First-principles data

Crystal & Space group & Case & Method & Remark & Result & measured \\
\hline
gamma-GaSe & R3m & sheet, 1 layer & PBE+D3(BJ) & - & ionization energy 5.8 eV & GaSe (phase not stated): ionisation energy = 5.4 eV \\
GeSiO₄ (100) & Pmn2₁, orthorhombic & d_slab = 4.2 Å & HSE06@PBE & - & electron affinity 6.5 eV & - \\
CuPt-ordered GaInSb₂ (112̄0) & - & d_slab = 11.4 Å & AM05 & doubtful: it includes the strain energy of another functional's geometry & surface energy 0.4 J/m2 & - \\
BaCl2 & - & (001) film, about 9 Å thick & DFT-LDA & - & ionization energy 7.1 eV & - \\
V₂CoO₆ & C2/m, monoclinic & vanadium-site Mo (Mo_V), 1 out of 6 & GGA-PBEsol & - & net spin moment of the cell 8 μB; largest spin moment on one atom 2.171 μB & - \\
HgMgSeTe & P3m1, trigonal & - & HSEsol & - & computed band gap 0.6 eV & - \\
Al₃Ga₂InAs₃P₃ & P1, triclinic & - & HSEsol & doubtful: it includes the strain energy of another functional's geometry & energy of mixing from InGa2Al3As6 and InGa2Al3P6 in the P1 structure 6.561 meV/atom & - \\
SnSe₂ (001) & Fd3̄m, cubic & d_slab = 8.3 Å & GGA-PBE & - & electron affinity 5.3 eV & SnSe2 (P-3m1): electron affinity = 5.18 eV (n-type) \\